Calculated properties

We ran r2SCAN on Li5O2F3 [P-1] and found that its theoretical electronic band gap is 3.85 eV.
We ran r²SCAN+rVV10 on Cu3BaNa2P3 [P-6m2] and found that its theoretical electronic band gap is 0.00 eV.
When Y4SrSe5 [R-3m] is calculated with r²SCAN+rVV10, the theoretical electronic band gap is 0.00 eV.
When In3FeO6 [Ia-3] is calculated with r²SCAN+U, the theoretical electronic band gap is 2.12 eV.